Within PBE, the (001) surface plane of vaesite (NiS2) (5.5 Å film) is found to have a density of states within about 0.2 eV of the Fermi energy of 0.528 states/eV per atom.
Pb substituting for Ga in wurtzite GaAs in P63mc (1 in 24) was studied in LDA, where its calculated widest DOS gap near the Fermi level E_F equals 0.220 eV and its calculated electronic gap between occupied and empty levels equals 0.000 eV. Experiment gives undoped GaAs (sphalerite, F-43m) a band gap of 1.43 eV (at Γ).